Within DD-r²SCAN, B_{C}–B_{Si} in 4H-silicon carbide (minimum-energy configuration at every charge state) (remark: not checked against measurements) is found to have a trace of the relaxation volume tensor for q = -1, E_F at the VBM of -0.9 Å3, a charge-state -1 relaxation volume, Fermi level pinned to the conduction band edge of -1.4 Å3, a change in formation energy per unit tensile biaxial strain in the (001) plane for charge state -1 with the Fermi level at the valence band maximum of 69 meV/%, a lowest slope of formation energy vs. tensile strain among defect orientations, uniaxial stress along [100], charge -1, Fermi level at the valence band maximum of 14 meV/% and a max. dE_f/dε over orientations (uniaxial stress ∥ [100], tensile ε > 0, q = -1, E_F = E_VBM) of 34 meV/%.
Na on Mg's site next to a vacancy of Mg in MgO [Fm-3m] (in the lowest form on its migration path) was studied in PBEsol (remark: the pair may not be bound; a rival form or path lies close; not checked against measurements), where its trace of the relaxation volume tensor for q = -3, E_F at the VBM equals 12.9 Å3 and its charge-state -3 relaxation volume, Fermi level pinned to the conduction band edge equals -16.3 Å3.
N_{Si}–N_{Si} in Si (silicon) (minimum-energy configuration at every charge state) was studied in r²SCAN, where its Ω_rel at q = 0 equals -39.6 Å3, its dE_f/dε for biaxial strain in the (001) plane, tension positive, q = 0 equals 303 meV/%, its minimum ∂E_form/∂ε over orientations, uniaxial tension along [110] with lateral relaxation, charge state 0 equals 27 meV/% and its strain sensitivity of the defect formation energy under [110] uniaxial tensile stress, signed maximum over orientations (q = 0) equals 257 meV/%.
Within HSE06, N_{O}–N_{O} in anatase titanium dioxide [#141] (minimum-energy configuration at every charge state) (remark: not checked against measurements) is found to have a trace of the relaxation volume tensor for q = +2, E_F at the VBM of 12.3 Å3, a charge-state +2 relaxation volume, Fermi level pinned to the conduction band edge of 11.8 Å3, a change in formation energy per unit tensile biaxial strain in the (001) plane for charge state +2 with the Fermi level at the valence band maximum of -78 meV/%, a lowest slope of formation energy vs. tensile strain among defect orientations, uniaxial stress along [100], charge +2, Fermi level at the valence band maximum of -116 meV/% and a max. dE_f/dε over orientations (uniaxial stress ∥ [100], tensile ε > 0, q = +2, E_F = E_VBM) of 54 meV/%.
Interstitial Cr in zinc-blende SiGe [F-43m] (an ordered alloy, in the lowest form on its migration path) was studied in PBEsol (remark: a rival form or path lies close; not checked against measurements), where its trace of the relaxation volume tensor for q = +1, E_F at the VBM equals 8.6 Å3 and its charge-state +1 relaxation volume, Fermi level pinned to the conduction band edge equals 5.5 Å3.
Cl incorporated on the Al sublattice in Al3Ni2 [#164] (the 1a Al site) was studied in r²SCAN, where its relaxation volume in a 180-site supercell equals 4.6 Å3, its d_min(defect–Ni) equals 2.35 Å, its displacement of the Cl defect atom from its site center equals 0.28 Å and its Bader net charge of the chlorine atom forming the defect equals -0.67 e.
Within r²SCAN, diffusion of interstitial fluorine in tetragonal NbAl₃ (niobium trialuminide) [#139] (F in 1-fold Al coordination at the rate-determining saddle point for three-dimensional diffusion) (remark: rough, from a coarse k-mesh) is found to have a trace of the relaxation volume tensor of 15.4 Å3.
Be_{Al}–V_{Al} in α-alumina (most stable configuration on the diffusion path) was studied in r²SCAN (remark: the pair may not be bound; a rival form or path lies close; an unsure charge correction; not checked against measurements), where its trace of the relaxation volume tensor for q = -4, E_F at the VBM equals 6.8 Å3 and its charge-state -4 relaxation volume, Fermi level pinned to the conduction band edge equals -25.0 Å3.
Within r²SCAN, Ru_{W} in cubic W (tungsten) [#229] is found to have a relaxation volume in a 216-site supercell of -1.9 Å3, a d_min(defect–W) of 2.76 Å and a Bader net charge of the ruthenium atom forming the defect of -0.75 e.
Within r²SCAN, Hf_{Mo} in cubic Mo (molybdenum) [#229] is found to have a relaxation volume in a 216-site supercell of 4.2 Å3, a d_min(defect–Mo) of 2.78 Å and a Bader net charge of the hafnium atom forming the defect of 1.18 e.
Within RPBE, Mn_{Ir} in Ir (iridium) (remark: the same calculation in PBEsol missed its lab check) is found to have a trace of the relaxation volume tensor of -1.6 Å3, a dE_f/dε for biaxial strain in the (111) plane, tension positive of 51 meV/% and a ∂E_form/∂ε for [100] uniaxial loading with free lateral relaxation, tensile strain positive of 15 meV/%.
In_{Ga}–V_{Ga} in beta-gallium oxide [#12] (minimum-energy configuration at every charge state) was studied in HSE06 (remark: not checked against measurements), where its trace of the relaxation volume tensor for q = -2, E_F at the VBM equals 8.6 Å3 and its charge-state -2 relaxation volume, Fermi level pinned to the conduction band edge equals -6.2 Å3.
N on O's site next to interstitial H in Cu2O [Pn-3m] (in its lowest form at each charge) was studied in HSE06 (remark: not checked against measurements), where its Ω_rel at q = 0 equals 1.7 Å3, its lower bound over defect orientations of the formation energy change per unit tensile biaxial strain in the (001) plane, defect charge 0 equals -25 meV/%, its maximum dE_f/dε over defect orientations for biaxial tensile strain in the (001) plane, charge state 0 equals 7 meV/%, its minimum ∂E_form/∂ε over orientations, uniaxial tension along [110] with lateral relaxation, charge state 0 equals -22 meV/% and its strain sensitivity of the defect formation energy under [110] uniaxial tensile stress, signed maximum over orientations (q = 0) equals 13 meV/%.
Ti_{Si} in orthorhombic RhSi (rhodium silicide) [#62] was studied in r²SCAN, where its relaxation volume in a 192-site supercell equals 5.0 Å3, its d_min(defect–Rh) equals 2.44 Å, its displacement of the Ti defect atom from its site center equals 0.08 Å and its Bader net charge of the titanium atom forming the defect equals 1.51 e.
Ti on Ru's site next to a vacancy of Ru in hcp Ru [P63/mmc] (in the lowest form on its migration path) was studied in PBEsol (remark: a rival form or path lies close; this method missed its lab check), where its trace of the relaxation volume tensor equals -2.3 Å3.
In_{Ta} in WC-type tantalum nitride was studied in PBEsol (remark: not checked against measurements), where its trace of the relaxation volume tensor equals 4.3 Å3, its dE_f/dε for biaxial strain in the (001) plane, tension positive equals -130 meV/% and its ∂E_form/∂ε for [100] uniaxial loading with free lateral relaxation, tensile strain positive equals -46 meV/%.
V_{Co} in cubic CoSi₂ (cobalt disilicide) [#225] was studied in r²SCAN, where its relaxation volume in a 96-site supercell equals -3.7 Å3.
Si_{Al}–Nᵢ in AlN (aluminum nitride) (minimum-energy configuration at every charge state) was studied in DD-r²SCAN (remark: not checked against measurements), where its Ω_rel at q = 0 equals 6.8 Å3, its dE_f/dε for biaxial strain in the (001) plane, tension positive, q = 0 equals -197 meV/%, its minimum ∂E_form/∂ε over orientations, uniaxial tension along [100] with lateral relaxation, charge state 0 equals -121 meV/% and its strain sensitivity of the defect formation energy under [100] uniaxial tensile stress, signed maximum over orientations (q = 0) equals 31 meV/%.
Y_{Ga}–V_{Ga} in GaAs (gallium arsenide) (most stable configuration on the diffusion path) was studied in DD-r²SCAN (remark: the same calculation in r2SCAN missed its lab check), where its trace of the relaxation volume tensor for q = -3, E_F at the VBM equals 3.0 Å3 and its charge-state -3 relaxation volume, Fermi level pinned to the conduction band edge equals -51.8 Å3.
Within r²SCAN, diffusion of interstitial nitrogen in orthorhombic IrSi (iridium monosilicide) [#62] (highest-energy transition state of 3D migration, N with 1 Si and 1 Ir neighbors, host Si off-site) (remark: rough, from a coarse k-mesh) is found to have a trace of the relaxation volume tensor of 10.0 Å3.
S_{O}–V_{O} in bixbyite indium oxide (most stable configuration on the diffusion path) was studied in PBEsol (remark: a rival form or path lies close; not checked against measurements), where its trace of the relaxation volume tensor for q = +2, E_F at the VBM equals 11.4 Å3 and its charge-state +2 relaxation volume, Fermi level pinned to the conduction band edge equals 22.0 Å3.
Ga_Al at the (111) intrinsic stacking fault in cubic Al (aluminum) [#225] was studied in r²SCAN (VASP), where its relaxation volume at a bulk-like site far from the fault plane equals 0.8 Å3.
Si_{N}–Hᵢ in β-silicon nitride (minimum-energy configuration at every charge state) was studied in HSE06 (remark: the pair may not be bound; not checked against measurements), where its trace of the relaxation volume tensor for q = +2, E_F at the VBM equals 18.1 Å3, its charge-state +2 relaxation volume, Fermi level pinned to the conduction band edge equals 22.5 Å3, its change in formation energy per unit tensile biaxial strain in the (001) plane for charge state +2 with the Fermi level at the valence band maximum equals -744 meV/% and its formation energy change per unit tensile strain under [100] uniaxial stress, q = +2, E_F at the valence band maximum equals -214 meV/%.
Within r²SCAN, Ti_{Hf}–Fᵢ in monoclinic hafnium oxide (minimum-energy configuration at every charge state) (remark: not checked against measurements) is found to have a trace of the relaxation volume tensor for q = -2, E_F at the VBM of 2.8 Å3 and a charge-state -2 relaxation volume, Fermi level pinned to the conduction band edge of 1.1 Å3.
Within r²SCAN, substitutional C (C_Al) in the off-centre configuration in cubic RhAl (rhodium aluminide) [#221] (remark: it's magnetic in only some functionals) is found to have a relaxation volume in a 216-site supercell of -0.1 Å3, a d_min(defect–Al) of 2.03 Å, a displacement of the C defect atom from its site center of 1.15 Å, a Bader net charge of the carbon atom forming the defect of -0.96 e and an on-site magnetic moment of the C point defect, component along the net moment of the supercell of 0.44 μ_B.
Within HSE06, Hf_{In}–Li_{Zn} in monoclinic InGaZnO₄ (IGZO) [#10] (cation-ordered supercell, global-minimum configuration found per charge state) (remark: not checked against measurements) is found to have an Ω_rel at q = 0 of -4.0 Å3, a dE_f/dε for biaxial strain in the (001) plane, tension positive, q = 0 of 3 meV/% and a dE_f/dε (uniaxial stress ∥ [100], tensile ε > 0, q = 0) of -13 meV/%.
Within r²SCAN, Co on Ge's site in diamond-cubic Ge [Fd-3m] (in its lowest form at each charge) is found to have a trace of the relaxation volume tensor for q = -2, E_F at the VBM of -2.6 Å3, a charge-state -2 relaxation volume, Fermi level pinned to the conduction band edge of -17.5 Å3, a change in formation energy per unit tensile biaxial strain in the (001) plane for charge state -2 with the Fermi level at the valence band maximum of 15 meV/% and a formation energy change per unit tensile strain under [110] uniaxial stress, q = -2, E_F at the valence band maximum of 7 meV/%.
Zn_{C} in cubic diamond (carbon) (minimum-energy configuration at every charge state) was studied in HSE06, where its trace of the relaxation volume tensor for q = -1, E_F at the VBM equals 10.2 Å3, its charge-state -1 relaxation volume, Fermi level pinned to the conduction band edge equals 9.3 Å3, its change in formation energy per unit tensile biaxial strain in the (001) plane for charge state -1 with the Fermi level at the valence band maximum equals -525 meV/%, its lowest slope of formation energy vs. tensile strain among defect orientations, uniaxial stress along [110], charge -1, Fermi level at the valence band maximum equals -300 meV/% and its max. dE_f/dε over orientations (uniaxial stress ∥ [110], tensile ε > 0, q = -1, E_F = E_VBM) equals -219 meV/%.
Within DD-r²SCAN, V_{Zr} in monoclinic HfZrO₄ (HZO) [#7] (atomically ordered alloy, global-minimum geometry for each charge state q) (remark: not checked against measurements) is found to have a trace of the relaxation volume tensor for q = -2, E_F at the VBM of 5.4 Å3, a charge-state -2 relaxation volume, Fermi level pinned to the conduction band edge of 1.1 Å3, a change in formation energy per unit tensile biaxial strain in the (001) plane for charge state -2 with the Fermi level at the valence band maximum of 30 meV/% and a formation energy change per unit tensile strain under [100] uniaxial stress, q = -2, E_F at the valence band maximum of 95 meV/%.
Hᵢ–Hᵢ in rhombohedral lanthanum aluminate [#167] (minimum-energy configuration at every charge state) was studied in r²SCAN (remark: rough, as the host's stress is far from linear; not checked against measurements), where its trace of the relaxation volume tensor for q = +2, E_F at the VBM equals 8.2 Å3, its charge-state +2 relaxation volume, Fermi level pinned to the conduction band edge equals 6.3 Å3, its change in formation energy per unit tensile biaxial strain in the (001) plane for charge state +2 with the Fermi level at the valence band maximum equals -167 meV/%, its lowest slope of formation energy vs. tensile strain among defect orientations, uniaxial stress along [100], charge +2, Fermi level at the valence band maximum equals -100 meV/% and its max. dE_f/dε over orientations (uniaxial stress ∥ [100], tensile ε > 0, q = +2, E_F = E_VBM) equals 68 meV/%.
Te_{O} in m-zirconia (minimum-energy configuration at every charge state) was studied in r²SCAN (remark: not checked against measurements), where its Ω_rel at q = 0 equals 11.8 Å3, its dE_f/dε for biaxial strain in the (001) plane, tension positive, q = 0 equals -450 meV/% and its dE_f/dε (uniaxial stress ∥ [100], tensile ε > 0, q = 0) equals -60 meV/%.
Within DD-r²SCAN, Mn_{Sn} in rutile tin dioxide [#136] (minimum-energy configuration at every charge state) (remark: not checked against measurements) is found to have a trace of the relaxation volume tensor for q = +1, E_F at the VBM of -7.0 Å3 and a charge-state +1 relaxation volume, Fermi level pinned to the conduction band edge of 1.6 Å3.